Computed values

With HSE06, we obtain for the (1 0 0) BaSrMgAs2 surface (Cmc21, #36) (9.0 Å film) a surface energy of 0.84 J/m^2. Calculations on the (1 0 0) La4HfAs5 surface (I4, #79) (9.4 Å film) with HISS (remark: doubtful: it includes the strain energy of another functional's geometry) yield a surface energy of 0.96 J/m^2. Calculations on the (0 0 1) Hf5Bi4 surface (I4/m, #87) (5.7 Å film) with PBEsol yield a surface energy of 1.28 J/m^2. Calculations on the (1 0 0) stannite copper cadmium germanium sulfide surface (10.9 Å film) with LDA (remark: doubtful: it includes the strain energy of another functional's geometry) yield a surface energy of 1.07 J/m^2. Calculations on the (11-20) MgBe2Zn2S5 surface (R3m, #160) (5.5 Å film) with N12-SX (remark: doubtful: it includes the strain energy of another functional's geometry) yield a surface energy of 0.47 J/m^2. With HISS+SOC, we obtain for the (100) surface of YGeS (P4/nmm) (11.2 Å film) (remark: doubtful: it includes the strain energy of another functional's geometry) a surface energy of 1.17 J/m^2. With HSE06, we obtain for the (1 1 0) Mg5ZnO6 surface (P-4m2, #115) (7.9 Å film) a surface energy of 1.04 J/m^2. Calculations on the (1 0 0) LaRu2GeSi surface (I4mm, #107) (8.5 Å film) with r2SCAN+SOC (remark: doubtful: it includes the strain energy of another functional's geometry) yield a surface energy of 2.00 J/m^2. With HISS, we obtain for the (010) surface of BaPd2SnSb (P21/m) (9.3 Å film) (remark: doubtful: it includes the strain energy of another functional's geometry) a surface energy of 0.80 J/m^2. With r2SCAN, we obtain for the (001) surface of TlPO3 (P21/c) (18.1 Å film) a surface energy of 0.17 J/m^2. Calculations on the (0 1 0) MgBe2Se3 surface (Cc, #9) (11.5 Å film) with HSE06 yield a surface energy of 0.48 J/m^2. With r2SCAN+SOC, we obtain for the (0 1 0) HgZnSeTe surface (Pmn21, #31) (8.7 Å film) a surface energy of 0.15 J/m^2.